Simulation summary

Within r2SCAN on HSE06 geometries, Lu on Hf's site next to Nb on Hf's site in monoclinic HfO2 (P21/c) (charge +1, spin 1/2, about C1 symmetry, nucleus: Lu with 7 O at 2.15 to 2.33 Å, part of the defect, 2.33 Å from the atom with the most spin) (remark: the isotropic part lacks core polarization) is found to have a ¹⁷⁵Lu isotropic hyperfine coupling constant A_iso of -15.2 MHz and an anisotropic ¹⁷⁵Lu hyperfine constant b (A∥ = a + 2b) of 0.37 MHz.